{"formula": "ScZr2", "sg": "Cmcm", "xc": "DFT (r2SCAN)", "F_vib(50 K) [meV atom⁻¹]": 27, "F_vib(100 K) [meV atom⁻¹]": 23, "F_vib(200 K) [meV atom⁻¹]": 3, "F_vib(298 K) [meV atom⁻¹]": -29, "F_vib(600 K) [meV atom⁻¹]": -170, "F_vib(1000 K) [meV atom⁻¹]": -416}
{"formula": "SrAg2S2", "sg": "P-3m1", "xc": "r2SCAN+SOC", "intrinsic a-axis conductivity normalised by the relaxation time τ at 900 K [×10¹⁸ per Ω m s]": 0.0036, "intrinsic electrical conductivity in the c direction divided by the relaxation time at 900 K [×10¹⁸ per Ω m s]": 0.0039}